Simulation summary

Gd2S3-type yttrium oxide, -3% uniaxial strain along [010], other dimensions held; HSE06 hybrid DFT; calculated minimum direct energy gap: 4.259 eV; strain energy: 13.94 meV per atom; axial stress under uniaxial loading (tensile positive): -11.69 GPa; vs observed: unstrained Y2O3 (cubic, Ia-3): band gap 5.6 eV